In2CuAu6 (P4_2/mnm, tetragonal), (001) surface plane, 8.0-Å-thick slab / PBEsol / WF 4.67 eV
Sc3CP (Cmcm), (110) surface, 13.3 Å film / r2SCAN / WF 3.43 eV
AuNiPd2 (R-3m, rhombohedral), (11-20) surface plane, 9.6-Å-thick slab / r2SCAN / WF 4.68 eV
TaHf2S4Se2 (C2/m, monoclinic), ultrathin sheet, 3-layer slab / LDA / WF 5.45 eV